{"formula": "monoclinic Cd3 In4 Se9", "sg": "C2, #5", "xc": "r²SCAN+rVV10", "bulk modulus [GPa]": 35}
{"formula": "Mg2NiTi5N8", "sg": "C2/m", "xc": "r2SCAN meta-GGA", "bulk modulus [GPa]": 226}
{"formula": "Nb2Fe", "sg": "Cmmm", "xc": "r2SCAN meta-GGA", "bulk modulus [GPa]": 169}
{"formula": "trigonal Ca1 F6 Fe1 Li1", "sg": "P-31c, #163", "xc": "r²SCAN+U", "bulk modulus [GPa]": 68}